Computed values

GGA-PBEsol run on YGa3 (P63/mmc), neutral yttrium vacancy, supercell of 24 atoms finished: average outward displacement of the defect's nearest neighbors = -0.166 Å, greatest distance moved by any host atom = 0.277 Å
GGA-PBEsol run on yttrium monoaluminate (R32), neutral hydrogen in an interstitial position, supercell of 40 atoms finished: greatest distance moved by any host atom = 1.078 Å
GGA-PBEsol run on (10-10) B4 magnesium selenide surface, slab thickness = 11.0 Å finished: surface energy σ = 0.46 J m-2
SevenNet-0+D3(BJ) (machine-learned potential) run on HfZrGe2O8 (I-4), neutral zirconium-on-germanium antisite defect (site 2 of 2), 24-atom supercell, elemental reference states finished: defect formation energy = -4.11 eV
SCAN run on GeSb2SeTe3 (R3m) (remark: doubtful: it includes the strain energy of another functional's geometry) finished: formation enthalpy = -0.10 eV per atom
GGA-PBE run on LiTiO2 (I41/amd) finished: unit-cell parameter a = 4.071 Å, c-axis lattice parameter = 8.500 Å
GGA-PBEsol run on antifluorite diiridium phosphide, carbon on the phosphorus site, 1 of 8 replaced (remark: doubtful: it includes the strain energy of another functional's geometry) finished: ΔE_sub = 4.27 eV
GGA-PBE run on ZrSnSe4, neutral tin vacancy in a sheet, supercell of 36 atoms finished: thickness d from the bottommost to the topmost atom = 4.129 Å, average outward displacement of the defect's nearest neighbors = 0.197 Å, greatest distance moved by any host atom = 0.959 Å
GGA-PBEsol run on HfTa7C5 (R3m) finished: density of electronic states g(E) within roughly 0.4 eV on either side of the Fermi level = 0.410 states/eV per atom, alloy formation enthalpy from the R-3m parent compounds Hf8C5 and Ta8C5 = -11.77 meV atom⁻¹
rVV10 run on VMo3Te2S6 (Pm) finished: formation enthalpy = -0.71 eV per atom
vdW-DF-cx run on rock-salt calcium sulphide finished: bulk elastic modulus = 61 GPa; vs measured: bulk modulus 64 GPa
r²SCAN+D3(BJ) run on Sb4S3Te3, neutral S vacancy (3-fold site) in a sheet, 20-atom cell, from the pure elements (remark: doubtful: it includes the strain energy of another functional's geometry) finished: defect formation energy = 1.31 eV